Computed values

Task: estimate the r2SCAN meta-GGA result for a vanadium atom occupying a tin lattice site in Ag2HgSnS4 (Pmn21) (1 out of 4).
Answer: energy of substitution -1.25 eV